Calculated properties

[r²SCAN] LiCa3IrO6 in R-3c, No. 167: shear modulus = 57 GPa, Young's modulus = 146 GPa
[r2SCAN+rVV10] SiTeS4 in C2221, No. 20: formation energy = -0.27 eV/atom
[r²SCAN] Nd2PdPb in P21/m (remark: 4f moments left out; the magnetic order is undecided): net magnetic moment = 0.10 μB/atom
[r2SCAN+rVV10] Pb3ZrO5 in P-1, No. 2: volume = 17.8 Å³/atom